Calculated properties

formula & space group & case & lab value & theory & remark & calculated bandgap [eV] \\
\hline
AlAsSSe$_{3}$ & P1, triclinic & under uniaxial strain of -0.8% in the [010] direction & - & QSGW & - & 2.8 \\
Pt$_{2}$Fe$_{2}$V & C2/m, monoclinic & under uniaxial strain of -1% in the [010] direction & - & DFT-PBEsol & doubtful & 0.0 \\
In$_{2}$Y$_{7}$Se$_{3}$ & C2/m, monoclinic & -1.5% (001) biaxial strain & - & DFT-r2SCAN & - & 0.0 \\
C2H3CuClN & P21/m & - & - & HSE06+D3(BJ) & - & 4.1 \\
SnO$_{2}$ & Fm$\bar{3}$m, cubic & cell parameters taken from PbO$_{2}$ & unstrained SnO2 (P42/mnm): band gap = 3.62 eV (300 K) & rev-vdW-DF2 & - & 0.0 \\
MgPb$_{3}$S$_{4}$ & P4/mmm, tetragonal & +1% (001) biaxial strain & - & SCAN0 & - & 1.7 \\
Bi$_{2}$Si$_{3}$Se$_{9}$ & P6$_{3}$/m, hexagonal & - & - & HSE12 & - & 2.4 \\
ordered HgSnS$_{1.5}$Te$_{0.5}$ & Cm, monoclinic & - & - & r2SCAN0 & - & 0.3 \\
Cr$_{2}$MnSiSe$_{6}$ & R3, rhombohedral & - & - & DFT-HSE06 & - & 0.8 \\
BiFe$_{2}$SbO$_{8}$ & Immm, orthorhombic & - & - & PBEsol+U & - & 0.0 \\
Ba2InAl & R3m & - & - & DFT-PBEsol & - & 0.0 \\
NiAs-type NbS & - & under uniaxial strain of -2.25% in the [11$\bar{2}$0] direction & - & DFT-HSE06 & - & 0.0 \\